DFT results

r2SCAN+rVV10 run on tantalum lanthanum oxide glass (La/(Ta+La) = 0.22) (remark: a learned potential made the glass) finished: density = 7.350 g/cm³, elastic modulus = 84.9 GPa, mean coordination of the cations = 6.09, bond length averaged over all bonds = 2.114 Å, formation energy per atom = -3.20 eV atom⁻¹
r2SCAN+rVV10 run on amorphous Si54B35Li11 oxide (remark: a learned potential made the glass) finished: density = 2.139 g/cm³, elastic modulus = 50.4 GPa, mean coordination of the cations = 3.66, bond length averaged over all bonds = 1.596 Å, formation energy per atom = -2.78 eV atom⁻¹
r2SCAN+rVV10 run on La-Hf-Sc-O-N glass (cation ratio La:Hf:Sc = 60:23:17, N/(N+O) = 0.34) (remark: a learned potential made the glass) finished: density = 6.615 g/cm³, elastic modulus = 90.8 GPa, mean coordination of the cations = 5.71, bond length averaged over all bonds = 2.343 Å, formation energy per atom = -2.95 eV atom⁻¹
r2SCAN+rVV10 run on hafnium magnesium niobium oxide glass (Mg/(Hf+Mg+Nb) = 0.07, Nb/(Hf+Mg+Nb) = 0.05) (remark: a learned potential made the glass) finished: density = 8.977 g/cm³, elastic modulus = 148 GPa, mean coordination of the cations = 6.27, bond length averaged over all bonds = 2.092 Å, formation energy per atom = -3.64 eV atom⁻¹
r2SCAN+rVV10 run on amorphous Si86B14 oxynitride with 5% N (remark: a learned potential made the glass) finished: density = 2.248 g/cm³, elastic modulus = 70.5 GPa, mean coordination of the cations = 3.84, bond length averaged over all bonds = 1.601 Å, formation energy per atom = -2.80 eV atom⁻¹
r2SCAN+rVV10 run on amorphous Hf54Si24Al11Mg11 oxide (remark: a learned potential made the glass) finished: density = 6.540 g/cm³, elastic modulus = 117 GPa, mean coordination of the cations = 5.36, bond length averaged over all bonds = 1.984 Å, formation energy per atom = -3.41 eV atom⁻¹
r2SCAN+rVV10 run on amorphous Si68P25Zn7 oxide (remark: a learned potential made the glass) finished: density = 2.383 g/cm³, elastic modulus = 53.4 GPa, mean coordination of the cations = 3.99, bond length averaged over all bonds = 1.623 Å, formation energy per atom = -2.70 eV atom⁻¹
r2SCAN+rVV10 run on SiYBOx glass (Si:Y:B = 50:32:18) (remark: a learned potential made the glass) finished: density = 3.329 g/cm³, elastic modulus = 75.7 GPa, mean coordination of the cations = 4.62, bond length averaged over all bonds = 1.904 Å, formation energy per atom = -3.17 eV atom⁻¹
r2SCAN+rVV10 run on Ge–As–Se glass (34 at.% Ge, 15 at.% As and 51 at.% Se) (remark: a learned potential made the glass) finished: density = 4.543 g/cm³, elastic modulus = 23.6 GPa, ⟨CN⟩ = 2.82, bond length averaged over all bonds = 2.424 Å, formation energy per atom = -0.123 eV atom⁻¹
r2SCAN+rVV10 run on hafnium tungsten oxide glass (W/(Hf+W) = 0.22) (remark: a learned potential made the glass) finished: density = 8.284 g/cm³, elastic modulus = 107 GPa, mean coordination of the cations = 6.15, bond length averaged over all bonds = 2.058 Å, formation energy per atom = -3.30 eV atom⁻¹
r2SCAN+rVV10 run on SnZnHfOx glass (Sn:Zn:Hf = 61:20:19) (remark: a learned potential made the glass) finished: density = 7.056 g/cm³, elastic modulus = 131 GPa, mean coordination of the cations = 5.75, bond length averaged over all bonds = 2.069 Å, formation energy per atom = -2.11 eV atom⁻¹
a learned potential run on As–Te glass (31 at.% As and 69 at.% Te) finished: density = 5.540 g/cm³, atomic number density = 29.99 atoms/nm³, ⟨r⟩ = 2.572
r2SCAN+rVV10 run on amorphous Sb22As14Se64 (remark: a learned potential made the glass) finished: density = 4.922 g/cm³, elastic modulus = 17.3 GPa, bond length averaged over all bonds = 2.552 Å, formation energy per atom = -0.104 eV atom⁻¹
r2SCAN+rVV10 run on Al-Si-O-N glass (cation ratio Al:Si = 77:23, N/(N+O) = 0.2) (remark: a learned potential made the glass) finished: density = 3.035 g/cm³, elastic modulus = 160 GPa, mean coordination of the cations = 4.36, bond length averaged over all bonds = 1.798 Å, formation energy per atom = -2.73 eV atom⁻¹
r2SCAN+rVV10 run on Sb–Te–Se glass (11 at.% Sb, 59 at.% Te and 30 at.% Se) (remark: a learned potential made the glass) finished: density = 5.502 g/cm³, elastic modulus = 18.9 GPa, ⟨CN⟩ = 2.33, bond length averaged over all bonds = 2.733 Å, formation energy per atom = 0.0460 eV atom⁻¹
r2SCAN+rVV10 run on SiLaOx glass (Si:La = 67:33) (remark: a learned potential made the glass) finished: density = 3.910 g/cm³, elastic modulus = 73.1 GPa, mean coordination of the cations = 5.05, bond length averaged over all bonds = 2.049 Å, formation energy per atom = -3.26 eV atom⁻¹
r2SCAN run on glassy Fe–Co–W–P (67 at.% Fe, 17 at.% Co, 5 at.% W and 11 at.% P) (remark: a learned potential made the glass) finished: density = 8.357 g/cm³, ⟨CN⟩ = 12.5, bond length averaged over all bonds = 2.572 Å, formation energy per atom = 0.0135 eV atom⁻¹
r2SCAN+rVV10 run on Ge–Si–Sb–Te glass (11 at.% Ge, 13 at.% Si, 25 at.% Sb and 51 at.% Te) (remark: a learned potential made the glass) finished: density = 5.288 g/cm³, elastic modulus = 22.7 GPa, ⟨CN⟩ = 2.77, bond length averaged over all bonds = 2.716 Å, formation energy per atom = 0.0426 eV atom⁻¹
r2SCAN+rVV10 run on SnZnZrGaOx glass (Sn:Zn:Zr:Ga = 33:30:23:14) (remark: a learned potential made the glass) finished: density = 5.898 g/cm³, elastic modulus = 119 GPa, mean coordination of the cations = 5.35, bond length averaged over all bonds = 2.044 Å, formation energy per atom = -2.23 eV atom⁻¹
r2SCAN run on glassy Fe–Co–B (40 at.% Fe, 25 at.% Co and 35 at.% B) (remark: a learned potential made the glass) finished: density = 7.352 g/cm³, ⟨CN⟩ = 11.8, bond length averaged over all bonds = 2.358 Å, formation energy per atom = -0.0455 eV atom⁻¹
r2SCAN+rVV10 run on Si-Ca-O-N glass (cation ratio Si:Ca = 55:45, N/(N+O) = 0.55) (remark: a learned potential made the glass) finished: density = 2.966 g/cm³, elastic modulus = 119 GPa, mean coordination of the cations = 4.92, bond length averaged over all bonds = 2.118 Å, formation energy per atom = -2.14 eV atom⁻¹
r2SCAN+rVV10 run on In–Ge–Se glass (20 at.% In, 13 at.% Ge and 67 at.% Se) (remark: a learned potential made the glass) finished: density = 4.882 g/cm³, elastic modulus = 22.9 GPa, ⟨CN⟩ = 3.07, bond length averaged over all bonds = 2.561 Å, formation energy per atom = -0.356 eV atom⁻¹
r2SCAN run on amorphous Mo73Si27 (remark: a learned potential made the glass) finished: density = 8.562 g/cm³, ⟨CN⟩ = 12.5, bond length averaged over all bonds = 2.806 Å, formation energy per atom = -0.0442 eV atom⁻¹
r2SCAN run on glassy Co–B–C (74 at.% Co, 19 at.% B and 7 at.% C) (remark: a learned potential made the glass) finished: density = 8.210 g/cm³, ⟨CN⟩ = 11.6, bond length averaged over all bonds = 2.361 Å, formation energy per atom = 0.0976 eV atom⁻¹